Computed values

Within HSE, Cd2PbHgSTe3 in Pm is found to have a formation enthalpy of -0.44 eV/atom.